Simulation summary

formula & case & method & remark & result \\
\hline
amorphous SiO2 with 4.1 OH per nm² & reaction O-H* + MoOCl4 → O-MoOCl3* + HCl at a full inhibitor layer of acetic acid (bound by AcOH + OH* → C2H3O2* + H2O; 3.4 per nm²), less one molecule per cell,, 1.45 nm² cell, gas at 10 Pa & transition-state theory on optB88-vdW//r2SCAN+rVV10 & not checked against measurements; one patch of a glass that a learned potential made; the slab has a lower form; with estimated vibrations & log10 of the net rate per site in s⁻¹ at 250 °C, ignoring competing reactions -0.7; log10 of the net rate per site in s⁻¹ at 400 °C, ignoring competing reactions -0.7; log10 of the net rate per site in s⁻¹ at 550 °C, ignoring competing reactions -0.6 \\
OH-terminated amorphous Al$_2$O$_3$ (7.2 OH nm⁻²) & reaction Mo(cht)(CO)3 → Mo(cht)(CO)2* + CO (Mo(cht)(CO)3 = tricarbonyl(cycloheptatriene)molybdenum) at a full inhibitor layer of bis(dimethylamino)dimethylsilane (bound by SiMe2(NMe2)2 + H* → SiC4H12N* + C2H7N; 1.8 per nm²), 1.11 nm² surface unit cell, gas-phase pressure of 10 Pa & transition-state theory on r2SCAN+rVV10 & not checked against measurements; from a constrained structure, not a true saddle; one patch of a glass that a learned potential made; the constraint may raise the top; the slab has a lower form; with estimated vibrations & log10 of the net rate per site in s⁻¹ at 150 °C, ignoring competing reactions -23.1; log10 of the net rate per site in s⁻¹ at 250 °C, ignoring competing reactions -19.1; log10 of the net rate per site in s⁻¹ at 350 °C, ignoring competing reactions -16.4 \\
β-Si$_3$N$_4$(0001) with 6.0 OH/nm² and 6.0 NH/nm² & reaction O-H* + Ru(tmm)(CO)3 → O-Ru(CO)3(tmm·H)* (Ru(tmm)(CO)3 = tricarbonyl(trimethylenemethane)ruthenium), 1.50 nm² surface unit cell, gas-phase pressure of 10 Pa & transition-state theory on ωB97M-V//r2SCAN+rVV10 & r2SCAN+rVV10 missed its lab check on sticking probabilities; a lower path may exist; the product can fall back, so it assumes a further step that takes 1 s; the slab has a lower form & log10 of the net rate per site in s⁻¹ at 150 °C, ignoring competing reactions -10.3; log10 of the net rate per site in s⁻¹ at 250 °C, ignoring competing reactions -8.9; log10 of the net rate per site in s⁻¹ at 350 °C, ignoring competing reactions -9.6; log10 of the net rate per site in s⁻¹ at 450 °C, ignoring competing reactions -10.2 \\
clean copper (111) surface & reaction AlMe2(OiPr) → AlMe(OiPr)* + Me* (AlMe2(OiPr) = isopropoxodimethylaluminium) at a full inhibitor layer of acetic acid (bound by AcOH → C2H3O2* + ½ H2; 6.7 per nm²), less one molecule per cell,, 1.48 nm² surface unit cell, gas-phase pressure of 10 Pa & transition-state theory on r2SCAN+rVV10 & not checked against measurements; an unconfirmed saddle; the inhibitors move aside, over an unknown barrier; with estimated vibrations & log10 of the net rate per site in s⁻¹ at 150 °C, ignoring competing reactions 2.3; log10 of the net rate per site in s⁻¹ at 250 °C, ignoring competing reactions 3.0; log10 of the net rate per site in s⁻¹ at 350 °C, ignoring competing reactions 2.2 \\
clean tungsten (110) surface & reaction [C6H5N]H* + Mo(NMe2)4 → [C6H5N]Mo(NMe2)3* + HNMe2 (Mo(NMe2)4 = tetrakis(dimethylamido)molybdenum) at a full inhibitor layer of aniline (bound by aniline → C6H6N* + ½ H2; 2.0 per nm²), 1.48 nm² surface unit cell, gas-phase pressure of 10 Pa & transition-state theory on rev-vdW-DF2//r2SCAN+rVV10 & not checked against measurements; with estimated vibrations & log10 of the net rate per site in s⁻¹ at 150 °C, ignoring competing reactions -9.7; log10 of the net rate per site in s⁻¹ at 250 °C, ignoring competing reactions -9.1; log10 of the net rate per site in s⁻¹ at 350 °C, ignoring competing reactions -8.6 \\
bare TiN(100) slab & reaction [C5H7O2]* + MoCl5 → Cl* + [C5H7O2]MoCl4* at a full inhibitor layer of acetylacetone (enol) (bound by Hacac → C5H7O2* + ½ H2; 3.4 per nm²), 1.78 nm² surface unit cell, gas-phase pressure of 10 Pa & transition-state theory on optB88-vdW//r2SCAN+rVV10 & not checked against measurements; each molecule is taken to wait as the bound ion; from a constrained structure, not a true saddle; other bonds change too; the adsorbed precursor is ionized, so this holds only at about one per cell; the product can fall back, so it assumes a further step that takes 1 s; with estimated vibrations & log10 of the net rate per site in s⁻¹ at 250 °C, ignoring competing reactions -12.1; log10 of the net rate per site in s⁻¹ at 400 °C, ignoring competing reactions -8.6; log10 of the net rate per site in s⁻¹ at 550 °C, ignoring competing reactions -8.0 \\
bare Ru(0001) & reaction HfI4 → HfI3* + I* at a full inhibitor layer of aniline (bound by aniline → C6H6N* + ½ H2; 1.9 per nm²), less one molecule per cell,, 1.57 nm² cell, gas at 10 Pa & transition-state theory on optB88-vdW//r2SCAN+rVV10 & not checked against measurements; other bonds change too; the product can fall back, so it assumes a further step that takes 1 s; with estimated vibrations & log10 of the net rate per site in s⁻¹ at 150 °C, ignoring competing reactions 0.4; log10 of the net rate per site in s⁻¹ at 250 °C, ignoring competing reactions 0.5; log10 of the net rate per site in s⁻¹ at 350 °C, ignoring competing reactions 0.5 \\
clean molybdenum (110) surface & reaction MoO2Cl2 → MoO2Cl* + Cl* at a full inhibitor layer of 1-hexyne (bound by BuCCH → C6H9* + ½ H2; 5.9 per nm²), less one molecule per cell,, 1.54 nm² surface unit cell, gas-phase pressure of 10 Pa & transition-state theory on optB88-vdW//r2SCAN+rVV10 & not checked against measurements; from a constrained structure, not a true saddle; the rate leaves out the wait in a deeper state, so may be far too fast; the top may be a constrained point on the way into the layer; with estimated vibrations & log10 of the net rate per site in s⁻¹ at 250 °C, ignoring competing reactions 0.3; log10 of the net rate per site in s⁻¹ at 400 °C, ignoring competing reactions 0.1; log10 of the net rate per site in s⁻¹ at 550 °C, ignoring competing reactions 0.1 \\